Crystal & Space group & Case & observed & Method & Remark & Result \\
\hline
Sb2S3 (antimony sulfide) & - & 2D sheet & - & DFT-HSE06 & - & ionization potential 6.05 eV \\
Sc2GaAlO6 & #146 & - & - & DFT (LDA) & doubtful & mh* (harmonic average over directions) 2.427 m_0 \\
YTaO4 & I-4m2 & +2.4% biaxial strain in the (001) plane, other dimensions held & unstrained YTaO4 (phase not stated): optical gap = 5.0 eV (luminescence excitation spectrum) & HSE06@PBE & - & calculated energy gap 4.20 eV \\
L10 NiFe & #123 & at 6 GPa & - & MACE-MPA-0 (machine-learned potential) & without LO-TO splitting & ω_max(Γ) 270 cm-1 \\